Calculated properties

argutite (GeO2), vacancy on the germanium sublattice (VGe), charge -3, spin 1/2, about C1 symmetry, nucleus: Ge with 6 O at 1.86 to 1.92 Å, 1.92 Å from the atom with the most spin by DD-PBE0 on HSE06 geometries -> nuclear quadrupole coupling constant C_Q of ⁷³Ge 13.9 MHz, site spin magnetisation (Voronoi-cell integration) -0.008 electrons